DFT results

Task: estimate the r2SCAN result for Si diffusion along the coincident-site Mo(110)/TaN(0001) heterointerface (Ta-terminated, WC-type TaN) (15:14 heterointerface supercell, azimuthal angle 0.4°, misfit strain of 1.4% and -0.7% accommodated in TaN) (remark: this method missed its lab check; an idealized interface).
Answer: segregation energy from the energetically most favorable site in bulk molybdenum (negative if exothermic) -0.39 eV

Q: What does r2SCAN give for Si-doped AlSb (F-43m, 2.7×10²⁰ cm⁻³, 1.56% of Sb sites substituted) (neutral dopant superlattice, r2SCAN+rVV10 cell parameters of the undoped host) (remark: not checked against measurements)?
A: The mean lattice strain Δa/a on cell relaxation is -0.126 %, the linear lattice strain per unit dopant concentration is -4.69 Å³ and the computed strain-induced band-gap shift (dopant lattice strain only) is -0.005 eV.